Computed values

| crystal | case | functional | lowest optical phonon frequency at Γ (imaginary shown as negative) [cm^-1] |
|---|---|---|---|
| CuAu-I-type Ga2AsSb | (001)-plane biaxial strain: +2.4%, cell clamped out of plane | LDA | 64.28 |